compound, space group, case, theory, result
Fe5Co2Pd, I-4m2, +1% biaxial strain in the (001) plane, PBEsol, net moment 2.10 μB per atom
La2Au2CuPt3, "Cm, #8", +2.4% biaxial strain in the (001) plane, r²SCAN, "mean in-plane stress, positive in tension 2.924 GPa"